Calculated properties

amorphous InGaZnO4 of low density (4.75 g/cm³), O atom (bonded to 2 In and 1 Ga at 1.82 to 2.13 Å), defect-free, quenched sample 2
functional: HSE06 on r²SCAN geometries
remark: such values missed their lab check; a learned potential made the glass
¹⁷O quadrupole coupling constant (C_Q): 4.81 MHz